First-principles data

[ωB97M-V//ωB97X-D3(BJ)] gaseous SiCl3(NH2), name: aminotrichlorosilane: Cl 3p share of the extra electron's orbital in the relaxed anion = 36 %, Si 3s share of the extra electron's orbital in the relaxed anion = 28 %, Si 3p share of the extra electron's orbital in the relaxed anion = 26 %, share of the extra electron's orbital in the relaxed anion that lies outside the free atoms' occupied shells = 5 %, root-mean-square radius of the extra electron's orbital in the relaxed anion = 2.1 Å